| Compound | System | Method | Result |
|---|---|---|---|
| 6-atom palladium cluster on the (111) surface of silver | most favorable stacked or standing-up configuration | r2SCAN+rVV10 | shortest Pd-Pd distance in the cluster 2.61 Å; d_min to surface Ag 2.62 Å; net atomic charge summed over the cluster, Bader method -0.61 e; μ_spin(cluster), Hirshfeld 0.0 μ_B; cluster adhesion energy referenced to the unrelaxed gas-phase cluster in its supported shape (positive means bound) 9.90 eV |
| Pd_4 on hydroxylated monoclinic HfO2(-111), terminal OH density 2.3 nm⁻², bridging OH density 2.3 nm⁻² | most favorable lying-down configuration | r2SCAN+rVV10 | shortest Pd-Pd distance in the cluster 2.56 Å; d_min to surface O 2.14 Å; net atomic charge summed over the cluster, Bader method 0.04 e; μ_spin(cluster), Hirshfeld 0.1 μ_B; cluster adhesion energy referenced to the unrelaxed gas-phase cluster in its supported shape (positive means bound) 4.21 eV |